Computed values

r2SCAN meta-GGA run on baddeleyite (ZrO2), Ti–Sr defect pair (Ti(Zr)–Sr(Zr)), charge -2 finished: Bader charge of O (one atom 0.9 Å from the defect's centre) = -1.19 e, Bader charge of O (one atom 2.2 Å from the defect's centre) = -1.28 e, Bader charge of O (one atom 2.4 Å from the defect's centre) = -1.25 e, Bader charge of O (one atom 2.6 Å from the defect's centre) = -1.35 e, Bader charge of Zr (one atom 3.1 Å from the defect's centre) = 2.65 e, Bader charge of O (mean over 2 atoms 3.1 Å from the defect's centre) = -1.35 e
r2SCAN meta-GGA run on monoclinic HfO2, Y–S defect pair (Y(Hf)–S(O)), charge +1, on the O site with 3 Hf at 2.04 to 2.14 Å finished: Bader charge of O (one atom 1.8 Å from the defect's centre) = -1.20 e, Bader charge of O (one atom 2.3 Å from the defect's centre, the lower in value of 2 sorts there) = -1.37 e, Bader charge of O (one atom 2.3 Å from the defect's centre, the higher in value of 2 sorts there) = -1.31 e, Bader charge of Hf (one atom 2.6 Å from the defect's centre) = 2.56 e, Bader charge of Hf (one atom 2.7 Å from the defect's centre) = 2.57 e, Bader charge of O (one atom 3.0 Å from the defect's centre) = -1.36 e
r2SCAN meta-GGA run on 4H-SiC, O–Be defect pair (O(i)–Be(Si)), 4H polytype, charge 0, on the Si site with 4 C at 1.89 to 1.90 Å, atom: O with 1 Be at 1.50 Å and 2 C at 1.58 Å, part of the defect finished: Bader charge of O (ground state) = -1.15 e
r2SCAN on r2SCAN+rVV10 geometries run on amorphous Si2N2O slab with 1.7 NH2/nm², 3.4 OH/nm² and 3.4 NH/nm² on its surface, surface O atom (bonded to Si, and to W of the adsorbate; 1.1 Å below the adsorbate-free surface's top heavy atom) beside intact adsorbed WF6, coverage 0.85 per nm² (remark: one small patch, and a learned potential made the glass; the surface is metastable, as it has a lower form; a bond of the surface opens) finished: Bader charge of O (ground state) = -1.30 e, Bader charge of O (with the core hole, counting its charge) = -0.80 e
r2SCAN meta-GGA run on hexagonal La2O3 (P-3m1), Al–Al defect pair (Al(La)–Al(La)), charge 0 finished: Bader charge of O (mean over 2 atoms 1.3 Å from the defect's centre) = -1.61 e, Bader charge of O (mean over 4 atoms 2.7 Å from the defect's centre) = -1.53 e, Bader charge of La (mean over 4 atoms 3.4 Å from the defect's centre) = 2.10 e, Bader charge of O (mean over 3 atoms 3.9 Å from the defect's centre) = -1.40 e, Bader charge of O (mean over 2 atoms 4.9 Å from the defect's centre) = -1.41 e
r2SCAN meta-GGA run on HfZrO4 (Pc), Al on Hf's site next to Ta on Hf's site, polar orthorhombic phase, Hf and Zr in alternate (001) planes, charge 0, atom: O with 1 Al at 2.04 Å, 2 Zr at 2.16 to 2.40 Å and 1 Ta at 2.23 Å, 2.0 Å from the defect finished: Bader charge of O (ground state) = -1.39 e, change in the Bader charge of O (from the perfect crystal) = -0.05 e
r2SCAN on r2SCAN+rVV10 geometries run on clean, distorted cubic TaN(100) surface, O atom (bonded to C, and to Ta of the surface) of intact adsorbed acetone, coverage 0.65 per nm² (remark: the thin slab distorts; the surface is metastable, as it has a lower form) finished: Bader charge of O (ground state) = -1.07 e, Bader charge of O (with the core hole, counting its charge) = -0.69 e, adsorbate's gain of Bader electrons with the core hole (which overstates the charge transfer) = 0.57
r2SCAN on r2SCAN+rVV10 geometries run on amorphous InGaZnO4 with 6.9 OH groups/nm², surface O atom (bonded to H and In, and to Ga of the adsorbate; donating an H bond to O; 0.3 Å above the adsorbate-free surface's top heavy atom) beside the adsorbed product of the step O-GaEt2* + H2O → O-GaEt(OH)* + C2H6 (earlier: GaEt3 binds at O-H and loses Et as C2H6), coverage 0.86 per nm² (remark: one small patch, and a learned potential made the glass; the surface is metastable, as it has a lower form; the product may have lower forms) finished: Bader charge of O (ground state) = -1.32 e, Bader charge of O (with the core hole, counting its charge) = -0.81 e
r2SCAN on r2SCAN+rVV10 geometries run on bare (111)-oriented copper surface, O atom (bonded to C, and to Cu of the surface; accepting an H bond from O) of intact adsorbed 2,2,6,6-tetramethyl-3,5-heptanedione (enol), coverage 0.67 per nm² finished: Bader charge of O (ground state) = -1.21 e, Bader charge of O (with the core hole, counting its charge) = -0.77 e, adsorbate's gain of Bader electrons with the core hole (which overstates the charge transfer) = 0.65
r2SCAN meta-GGA run on rhombohedral LaAlO3, N–Hf defect pair (N(O)–Hf(Al)), charge 0 finished: Bader charge of O (mean over 4 atoms 2.3 Å from the defect's centre) = -1.46 e, Bader charge of La (one atom 2.8 Å from the defect's centre) = 2.10 e, Bader charge of Al (one atom 2.8 Å from the defect's centre) = 2.50 e, Bader charge of La (mean over 2 atoms 2.9 Å from the defect's centre) = 2.12 e, Bader charge of La (one atom 3.0 Å from the defect's centre) = 2.13 e, Bader charge of O (one atom 3.1 Å from the defect's centre) = -1.47 e
r2SCAN on r2SCAN+rVV10 geometries run on (101)-oriented α-cristobalite SiO2 with surface concentrations of 2.4 × 10¹⁴ OSi(CH3)3/cm² and 2.4 × 10¹⁴ OH/cm², O atom (in a molecule with no bond to the surface; bonded to H and O; donating an H bond to O; one of 2 alike) of intact adsorbed H2O2, coverage 0.61 per nm² (remark: one of several forms of this termination; at best metastable, as a reacted form is lower) finished: Bader charge of O (ground state) = -0.64 e, range of the initial-state O 1s shifts over the like atoms (highest less lowest) = 0.20 eV
r2SCAN on r2SCAN+rVV10 geometries run on bare GaN(10-10), O atom (in O4Ru; bonded to Ru) of reacted RuO4 (split into O3Ru (on Ga and N) and O (on Ga)), coverage 1.01 per nm² (remark: other products may be lower) finished: Bader charge of O (ground state) = -0.54 e
r2SCAN meta-GGA run on bixbyite In2O3 (Ia-3), Mo on In's site next to Zn on In's site, charge +2, on the In site with 6 O at 2.13 to 2.23 Å finished: Bader charge of O (one atom 3.9 Å from the defect's centre) = -1.26 e, Bader charge of In (one atom 4.3 Å from the defect's centre) = 1.94 e, Bader charge of In (one atom 4.9 Å from the defect's centre) = 1.94 e
r2SCAN on r2SCAN+rVV10 geometries run on hydroxylated wurtzite ZnO(0001) (5.6 bridging OH/nm²), surface O atom (bonded to 2 H and Zn; donating an H bond to F, donating an H bond to O; 0.5 Å above the adsorbate-free surface's top heavy atom) beside intact adsorbed MoF6, coverage 0.92 per nm² (remark: the slab has an unscreened polarization field; partly dissociated, with a bond stretched by over 18%; a bond of the surface opens) finished: Bader charge of O (ground state) = -1.36 e, Bader charge of O (with the core hole, counting its charge) = -1.05 e
r2SCAN on r2SCAN+rVV10 geometries run on (001)-oriented anatase TiO2 after surface hydroxylation (4.7 × 10¹⁴ terminal OH groups/cm²), surface O atom (bonded to H and Ti, and to Ti of the adsorbate; donating an H bond to O; 0.3 Å above the adsorbate-free surface's top heavy atom) beside the adsorbed product of the step O-Ti(OtBu)3* + H2O → O-Ti(OH)(OtBu)2* + tBuOH (earlier: Ti(OtBu)4 binds at O-H and loses OtBu as tBuOH), coverage 0.78 per nm² (remark: the real surface's full reconstruction is left out; the product may have lower forms) finished: Bader charge of O (ground state) = -1.30 e, Bader charge of O (with the core hole, counting its charge) = -0.90 e
r2SCAN meta-GGA run on N6 Ta5 (P63/mcm), oxygen trapped by the tantalum vacancy, the lowest of the inequivalent Ta sites, O next to 2 Ta and 4 N (remark: the real crystal is probably full of vacancies, unlike this ideal one) finished: Bader charge of O = -1.04 e, Bader volume of O = 10.4 Å³
r2SCAN on r2SCAN+rVV10 geometries run on hydroxylated β-Ga2O3(010) (5.8 terminal OH/nm², 5.8 bridging OH/nm²), O atom (in HO2; bonded to H and O) of the adsorbed product of the step OH* + H2O2 → OOH* + H2O, coverage 0.73 per nm² (remark: the product may have lower forms; less sure, as electrons probably drifted into a level that the hole pulls down) finished: Bader charge of O (with the core hole, counting its charge) = -0.43 e, adsorbate's gain of Bader electrons with the core hole (which overstates the charge transfer) = 0.28
r2SCAN meta-GGA run on TiN(001)/amorphous Ta2O5/TiN(001) with an excess of 5.2 O atoms nm⁻², O atom (bonded to 1 Al at 1.79 Å and 1 Ta at 1.87 Å with an angle of 144°; bonded to the added Al; 2.0 Å into the amorphous Ta2O5 from the electrode's outer plane) at Al on Ti's site (0.3 Å outside the electrode's outer plane) in a stack (remark: one small model of the interface) finished: Bader charge of O (ground state) = -1.33 e, gain of electrons on the atom with a core hole (in the bands within about 1 eV of the Fermi level) = 0.00
r2SCAN on r2SCAN+rVV10 geometries run on bare Ru(0001), O atom (bonded to P, and to Ru of the surface) of intact adsorbed BuPO3H2, coverage 0.63 per nm² finished: Bader charge of O (ground state) = -1.45 e, Bader charge of O (with the core hole, counting its charge) = -0.87 e, adsorbate's gain of Bader electrons with the core hole (which overstates the charge transfer) = 0.36
r2SCAN on r2SCAN+rVV10 geometries run on hydroxylated α-Al2O3(0001) surface with 15.3 bridging OH groups per nm², O atom (in C4H10AlO4; bonded to O and Al) of the adsorbed product of the step O-AlMe(OiPr)* + O3 → O-Al(OiPr)(OOOMe)* (earlier: AlMe2(OiPr) monomer binds at O-H and loses Me as CH4), coverage 0.73 per nm² (remark: the product may have lower forms) finished: Bader charge of O (ground state) = -0.73 e, Bader charge of O (with the core hole, counting its charge) = -0.38 e, adsorbate's gain of Bader electrons with the core hole (which overstates the charge transfer) = 0.11
r2SCAN meta-GGA run on ceria (CeO2) (Fm-3m), O vacancy defect (v(O)), charge +2 finished: Bader charge of O (mean over 6 atoms 2.5 Å from the defect's centre) = -1.22 e, Bader charge of Ce (mean over 4 atoms 2.5 Å from the defect's centre) = 2.37 e, Bader charge of O (mean over 6 atoms 3.9 Å from the defect's centre) = -1.19 e, Bader charge of Ce (mean over 8 atoms 4.5 Å from the defect's centre) = 2.40 e
r2SCAN meta-GGA run on α-BeO, H–B defect pair (H(i)–B(Be)), charge -2 finished: Bader charge of O (one atom 4.2 Å from the defect's centre) = -1.69 e
r2SCAN on r2SCAN+rVV10 geometries run on bare Si(100), with buckled dimers (p(2×2)), O atom (in O4Ru; bonded to Ru, and to Si of the surface; O-Ru 2.04 Å, O-surface Si 1.60 Å; one of 2 alike) of reacted RuO4 (inserted into a surface Si-Si bond), coverage 0.85 per nm² (remark: other products may be lower) finished: Bader charge of O (ground state) = -1.31 e, Bader charge of O (with the core hole, counting its charge) = -0.82 e, adsorbate's gain of Bader electrons with the core hole (which overstates the charge transfer) = 0.44
r2SCAN meta-GGA run on ZrSiO4 (I41/amd), Y on Zr's site, charge -1, atom: O with 1 Si at 1.61 Å, 1 Zr at 2.19 Å and 1 Y at 2.23 Å, 2.2 Å from the defect finished: Bader charge of O (ground state) = -1.51 e, change in the Bader charge of O (from the perfect crystal) = -0.03 e
r2SCAN meta-GGA run on cubic Y2O3, vacancy–Zr defect pair (v(Y)–Zr(Y)), charge -2, on the Y site with 6 O at 2.28 Å and the Y site with 6 O at 2.25 to 2.33 Å finished: Bader charge of O (one atom 3.8 Å from the defect's centre) = -1.45 e, Bader charge of O (one atom 4.1 Å from the defect's centre) = -1.42 e, Bader charge of O (one atom 4.2 Å from the defect's centre) = -1.42 e, Bader charge of Y (mean over 2 atoms 4.6 Å from the defect's centre) = 2.19 e, Bader charge of Y (one atom 5.2 Å from the defect's centre) = 2.19 e
r2SCAN meta-GGA run on HfB2 (P6/mmm), O trapped at a vacancy of B, O next to 1 B finished: Bader charge of O = -1.55 e, Bader volume of O = 9.2 Å³
r2SCAN on r2SCAN+rVV10 geometries run on bare In0.5Ga0.5As(110), O atom (bonded to C, and to Ga of the surface; accepting an H bond from O) of intact adsorbed hexafluoroacetylacetone (enol), coverage 0.69 per nm² (remark: the alloy is an ordered stand-in) finished: Bader charge of O (ground state) = -1.25 e, Bader charge of O (with the core hole, counting its charge) = -0.75 e, adsorbate's gain of Bader electrons with the core hole (which overstates the charge transfer) = 0.35
r2SCAN on r2SCAN+rVV10 geometries run on bare (111)-oriented iridium surface, O atom (bonded to C; O-C 1.14 Å; one of 2 alike) of intact adsorbed dicobalt hexacarbonyl tert-butylacetylene, coverage 0.63 per nm² (remark: partly dissociated, with a bond stretched by over 18%; at best metastable, as a reacted form is lower; a charge-transfer final state, so the main line may lie higher) finished: Bader charge of O (with the core hole, counting its charge) = -0.70 e, adsorbate's gain of Bader electrons with the core hole (which overstates the charge transfer) = 0.90
r2SCAN on r2SCAN+rVV10 geometries run on bare β-Si3N4(0001), O atom (bonded to C and Ti; one of 2 alike) of intact adsorbed Ti(OiPr)4, coverage 0.67 per nm² (remark: the surface is metastable, as it has a lower form) finished: Bader charge of O (ground state) = -1.14 e, Bader charge of O (with the core hole, counting its charge) = -0.70 e, adsorbate's gain of Bader electrons with the core hole (which overstates the charge transfer) = 0.26, range of the initial-state O 1s shifts over the like atoms (highest less lowest) = 0.30 eV